First-principles data

At the DFT (r2SCAN) level, Ba7Al10 [R-3m] shows a Js of 0.016 T and a spin polarization at EF of 10 %.
According to DFT (r2SCAN), B19 VPt [Pmma] has a Fermi-level DOS including spin-orbit effects of 0.47 per eV per atom and a binding energy per atom relative to free atoms (SOC included) of 5.56 eV per atom.
According to r2SCAN+rVV10, C34H32N4O8Zn2 [P-1] has a shear modulus of 7.6 GPa, a Young's modulus of 19.8 GPa, a transverse contraction ratio of 0.30, a density ρ of 1.71 g/cm3, a bulk modulus of elasticity of 14.0 GPa and a universal anisotropy factor AU of 3.7.
At the r2SCAN+rVV10 level, Hg2MgRb2Se4 [C2/m] shows a Vzz at the Rb nucleus of 1.80 ×10²¹ V/m², a rubidium electric field gradient (EFG) asymmetry parameter of 0.68, a magnitude of CQ(Rb) of 5.81 MHz, a highest nuclear quadrupole resonance frequency of rubidium of 3.12 MHz, a Vzz at the Mg nucleus of 3.02 ×10²¹ V/m² and a magnesium electric field gradient (EFG) asymmetry parameter of 0.15.